Simulation summary

When Ti2MnFeIr2Al2 (P-4m2) is calculated with PET-OMat-S (machine-learned potential), the single-crystal elastic constant C44 is 110.8 GPa, the Hill-averaged Poisson ratio is 0.283, the longitudinal wave velocity of the polycrystalline aggregate is 5.873 km/s, the S-wave velocity of the polycrystalline material is 3.233 km/s and the Debye characteristic temperature from elastic data is 450.4 K.

We ran PET-OMat-S (machine-learned potential) on MgZnZr (P4/nmm) (on the lattice of MgZrAg) and found that its single-crystal elastic constant C44 is 44.79 GPa, its Hill-averaged Poisson ratio is 0.277, its longitudinal wave velocity of the polycrystalline aggregate is 4.162 km/s, its S-wave velocity of the polycrystalline material is 2.311 km/s and its Debye characteristic temperature from elastic data is 278.8 K.

We ran PBEsol on AlInPSb (P3m1) (on the lattice of InGaPSb) and found that its single-crystal elastic constant C44 is 22.31 GPa, its Hill-averaged Poisson ratio is 0.300, its longitudinal wave velocity of the polycrystalline aggregate is 4.691 km/s, its S-wave velocity of the polycrystalline material is 2.509 km/s and its Debye characteristic temperature from elastic data is 278.4 K.

When CoCuP (F-43m) is calculated with r2SCAN, the single-crystal elastic constant C44 is 71.21 GPa, the Hill-averaged Poisson ratio is 0.347, the longitudinal wave velocity of the polycrystalline aggregate is 6.136 km/s, the S-wave velocity of the polycrystalline material is 2.969 km/s and the Debye characteristic temperature from elastic data is 432.3 K.